Computed values

transition-state theory with Eckart tunneling on ωB97M-V//ωB97X-D3(BJ) predicts that the gas-phase abstraction Ru(CH2CHCHCH2)(PhEt) + H → Ru(cyclo[C(CHCH3)CHCHCHCHCH])(CH2CHCHCH2) + H2 (PhEt: ethylbenzene) (remark: not checked against measurements) has a log10 rate constant (cm3 molecule-1 s-1, 100 °C, high-P limit) of -13.8, a log10 rate constant (cm3 molecule-1 s-1, 200 °C, high-P limit) of -13.2, a log10 rate constant (cm3 molecule-1 s-1, 300 °C, high-P limit) of -12.8 and a log10 rate constant (cm3 molecule-1 s-1, 400 °C, high-P limit) of -12.4.
transition-state theory with Eckart tunneling on PW6B95-D3(BJ)//ωB97X-D3(BJ) gives the gas-phase oxidative addition Ru(dmbd)(CO)2 + HCl → RuH(dmbd)Cl(CO)2 (dmbd: 2,3-dimethylbutadiene) (remark: the same calculation in ωB97M-V missed its lab check on rates; part of the path wasn't followed, so the barrier may be higher; one step's saddle wasn't found in DFT; overstated, as the saddle lies below the reactants; may be far slower at low pressure) a log10 rate constant (cm3 molecule-1 s-1, 100 °C, high-P limit) of -11.1, a log10 rate constant (cm3 molecule-1 s-1, 200 °C, high-P limit) of -11.6, a log10 rate constant (cm3 molecule-1 s-1, 300 °C, high-P limit) of -11.9 and a log10 rate constant (cm3 molecule-1 s-1, 400 °C, high-P limit) of -12.1.
transition-state theory with Eckart tunneling on PW6B95-D3(BJ)//ωB97X-D3(BJ) gives the gas-phase reaction CH3CH2SH + cyclo[NHSiH2NHSiH2] → CH3CH2SSiH2NHSiH2NH2 (second reactant: a molecular model of a silazane ring of two Si; surface modeled: silicon nitride) (remark: not checked against measurements; a structure keeps a stray imaginary mode) a log10 rate constant (cm3 molecule-1 s-1, 100 °C, high-P limit) of -27.0, a log10 rate constant (cm3 molecule-1 s-1, 200 °C, high-P limit) of -24.6, a log10 rate constant (cm3 molecule-1 s-1, 300 °C, high-P limit) of -23.0 and a log10 rate constant (cm3 molecule-1 s-1, 400 °C, high-P limit) of -21.9.
transition-state theory with Eckart tunneling on ωB97M-V//ωB97X-D3(BJ) predicts that the gas-phase protolysis Si(CH3)3(N(CH3)2) + CH3OH → Si(CH3)2(N(CH3)2)(OCH3) + CH4 (remark: this method missed its lab check on rates) has a log10 rate constant (cm3 molecule-1 s-1, 100 °C, high-P limit) of -39.7, a log10 rate constant (cm3 molecule-1 s-1, 200 °C, high-P limit) of -34.6, a log10 rate constant (cm3 molecule-1 s-1, 300 °C, high-P limit) of -31.2 and a log10 rate constant (cm3 molecule-1 s-1, 400 °C, high-P limit) of -28.7.
transition-state theory with Eckart tunneling on PBE0-D3(BJ)//ωB97X-D3(BJ) gives the gas-phase reaction MoOCl4 + Si(OCH3)(OSiH3)3 → MoO(CH3O)Cl3 + SiCl(OSiH3)3 (second reactant: a molecular model of a methoxy group; surface modeled: silica) (remark: not checked against measurements) a log10 rate constant (cm3 molecule-1 s-1, 100 °C, high-P limit) of -24.7, a log10 rate constant (cm3 molecule-1 s-1, 200 °C, high-P limit) of -23.1, a log10 rate constant (cm3 molecule-1 s-1, 300 °C, high-P limit) of -22.1 and a log10 rate constant (cm3 molecule-1 s-1, 400 °C, high-P limit) of -21.3.
transition-state theory with Eckart tunneling on ωB97M-V//ωB97X-D3(BJ) predicts that the gas-phase abstraction Ir(EtCp)(chd) + CH3 → Ir(cyclo[C(CH2CH2)CHCHCHCH])(chd) + CH4 (chd: 1,3-cyclohexadiene) (remark: not checked against measurements) has a log10 rate constant (cm3 molecule-1 s-1, 100 °C, high-P limit) of -20.5, a log10 rate constant (cm3 molecule-1 s-1, 200 °C, high-P limit) of -19.2, a log10 rate constant (cm3 molecule-1 s-1, 300 °C, high-P limit) of -18.3 and a log10 rate constant (cm3 molecule-1 s-1, 400 °C, high-P limit) of -17.5.
transition-state theory with Eckart tunneling on PBE0-D3(BJ)//ωB97X-D3(BJ) predicts that the gas-phase reaction HfI4 + Si(NH2)(OSiH3)3 → Hf(NH2)I3 + SiI(OSiH3)3 (second reactant: a molecular model of an amino group on oxide; surface modeled: silicon oxynitride) (remark: not checked against measurements; the pair has a much lower bound form, so the molecule may stay on the site instead; another of the model's groups binds in the highest saddle, which may lie too low) has a log10 rate constant (cm3 molecule-1 s-1, 100 °C, high-P limit) of -20.8, a log10 rate constant (cm3 molecule-1 s-1, 200 °C, high-P limit) of -20.2, a log10 rate constant (cm3 molecule-1 s-1, 300 °C, high-P limit) of -19.7 and a log10 rate constant (cm3 molecule-1 s-1, 400 °C, high-P limit) of -19.4.
transition-state theory with Eckart tunneling on PBE0-D3(BJ)//ωB97X-D3(BJ) predicts that the gas-phase reaction WCl5 + Si(OH)(CH3)(OSiH3)2 → W(OSi(CH3)(OSiH3)2)Cl4 + HCl (second reactant: a molecular model of a silanol beside a methyl; surface modeled: a low-k organosilicate) (remark: not checked against measurements; overstated, as the saddle lies below the reactants; strong spin-orbit coupling is left out) has a log10 rate constant (cm3 molecule-1 s-1, 100 °C, high-P limit) of -13.8, a log10 rate constant (cm3 molecule-1 s-1, 200 °C, high-P limit) of -14.4, a log10 rate constant (cm3 molecule-1 s-1, 300 °C, high-P limit) of -14.8 and a log10 rate constant (cm3 molecule-1 s-1, 400 °C, high-P limit) of -15.0.
transition-state theory with Eckart tunneling on r2SCAN-D4//ωB97X-D3(BJ) predicts that the exchange reaction MoO<sub>2</sub>F<sub>2</sub>(g) + SiH<sub>2</sub>Cl<sub>2</sub>(g) → MoO<sub>2</sub>ClF(g) + SiH<sub>2</sub>ClF(g) (remark: not checked against measurements) has a log10 rate constant (cm3 molecule-1 s-1, 100 °C, high-P limit) of -21.7, a log10 rate constant (cm3 molecule-1 s-1, 200 °C, high-P limit) of -20.3, a log10 rate constant (cm3 molecule-1 s-1, 300 °C, high-P limit) of -19.3 and a log10 rate constant (cm3 molecule-1 s-1, 400 °C, high-P limit) of -18.6.
transition-state theory with Eckart tunneling on PW6B95-D3(BJ)//ωB97X-D3(BJ) predicts that the homogeneous gas reaction WO<sub>2</sub>Cl<sub>2</sub> + HI → WO(OH)Cl<sub>2</sub>I (addition route) (remark: not checked against measurements; part of the path wasn't followed, so the barrier may be higher; may be far slower at low pressure) has a log10 rate constant (cm3 molecule-1 s-1, 100 °C, high-P limit) of -19.4, a log10 rate constant (cm3 molecule-1 s-1, 200 °C, high-P limit) of -18.3, a log10 rate constant (cm3 molecule-1 s-1, 300 °C, high-P limit) of -17.4 and a log10 rate constant (cm3 molecule-1 s-1, 400 °C, high-P limit) of -16.8.
transition-state theory with Eckart tunneling on PBE0-D3(BJ)//ωB97X-D3(BJ) gives the gas-phase reaction NH3 + SiH(NH2)3 → H2 + Si(NH2)4 (second reactant: a molecular model of a hydride on nitride; surface modeled: silicon nitride) (remark: not checked against measurements) a log10 rate constant (cm3 molecule-1 s-1, 100 °C, high-P limit) of -31.4, a log10 rate constant (cm3 molecule-1 s-1, 200 °C, high-P limit) of -27.9, a log10 rate constant (cm3 molecule-1 s-1, 300 °C, high-P limit) of -25.5 and a log10 rate constant (cm3 molecule-1 s-1, 400 °C, high-P limit) of -23.8.
transition-state theory with Eckart tunneling on CCSD(T)//ωB97X-D3(BJ) gives the gas-phase reaction H2O + cyclo[CH2SiH2CH2SiH2] → CH3SiH2CH2SiH2OH (second reactant: a molecular model of a carbosilane ring of two Si; surface modeled: a low-k organosilicate) (remark: not checked against measurements) a log10 rate constant (cm3 molecule-1 s-1, 100 °C, high-P limit) of -32.4, a log10 rate constant (cm3 molecule-1 s-1, 200 °C, high-P limit) of -28.3, a log10 rate constant (cm3 molecule-1 s-1, 300 °C, high-P limit) of -25.6 and a log10 rate constant (cm3 molecule-1 s-1, 400 °C, high-P limit) of -23.7.
transition-state theory with Eckart tunneling on ωB97M-V//ωB97X-D3(BJ) gives the gas-phase silylation AlF3 + SiHCl3 → Al(SiCl3)F2 + HF (remark: not checked against measurements) a log10 rate constant (cm3 molecule-1 s-1, 100 °C, high-P limit) of -37.9, a log10 rate constant (cm3 molecule-1 s-1, 200 °C, high-P limit) of -32.8, a log10 rate constant (cm3 molecule-1 s-1, 300 °C, high-P limit) of -29.5 and a log10 rate constant (cm3 molecule-1 s-1, 400 °C, high-P limit) of -27.2.
transition-state theory with Eckart tunneling on PW6B95-D3(BJ)//ωB97X-D3(BJ) predicts that the oxidative addition Co(CO)<sub>2</sub>(NO)(g) + H<sub>2</sub>O(g) → CoH(OH)(CO)<sub>2</sub>(NO)(g) (remark: the same calculation in ωB97M-V missed its lab check on rates; spin-contaminated; may be far slower at low pressure) has a log10 rate constant (cm3 molecule-1 s-1, 100 °C, high-P limit) of -34.3, a log10 rate constant (cm3 molecule-1 s-1, 200 °C, high-P limit) of -29.8, a log10 rate constant (cm3 molecule-1 s-1, 300 °C, high-P limit) of -26.9 and a log10 rate constant (cm3 molecule-1 s-1, 400 °C, high-P limit) of -24.8.
transition-state theory with Eckart tunneling on PW6B95-D3(BJ)//ωB97X-D3(BJ) gives the gas-phase reaction MoH2Cp2 + cyclo[OSiH2OSiH2OSiH2OSiH2] → MoH(OSiH2OSiH2OSiH2OSiH3)Cp2 (second reactant: a molecular model of a siloxane ring of four Si; surface modeled: silica) (remark: not checked against measurements; part of the path wasn't followed, so the barrier may be higher) a log10 rate constant (cm3 molecule-1 s-1, 100 °C, high-P limit) of -41.8, a log10 rate constant (cm3 molecule-1 s-1, 200 °C, high-P limit) of -36.4, a log10 rate constant (cm3 molecule-1 s-1, 300 °C, high-P limit) of -32.8 and a log10 rate constant (cm3 molecule-1 s-1, 400 °C, high-P limit) of -30.3.
transition-state theory with Eckart tunneling on r2SCAN-D4//ωB97X-D3(BJ) gives the gas-phase reaction MoCl5 + Si(OH)2(OSiH3)2 → Mo(OSi(OH)(OSiH3)2)Cl4 + HCl (second reactant: a molecular model of a geminal silanol; surface modeled: silica) (remark: not checked against measurements) a log10 rate constant (cm3 molecule-1 s-1, 100 °C, high-P limit) of -15.6, a log10 rate constant (cm3 molecule-1 s-1, 200 °C, high-P limit) of -15.9, a log10 rate constant (cm3 molecule-1 s-1, 300 °C, high-P limit) of -16.0 and a log10 rate constant (cm3 molecule-1 s-1, 400 °C, high-P limit) of -16.1.